First-principles data

orthorhombic MgSeO3 (No. 62), (100) surface, 8.8 Å thick film | GGA-PBEsol | electron affinity 3.4 eV